Calculated properties

We ran DFT-r2SCAN on C15 W2Hf and found that its density is 16.69 g/cm³, its energy above competing phases is -170 meV/atom, its cohesive energy is 7.64 eV/atom and its states at Fermi level is 0.36 per eV per atom. As measured, it has a density of 17.03 g/cm³ (Cu2Mg type).
We ran DFT-r2SCAN on MoTi12Zr3Ba16O48 in Cm, No. 8 and found that its density is 6.07 g/cm³, its energy above competing phases is 4 meV/atom and its cohesive energy is 6.49 eV/atom.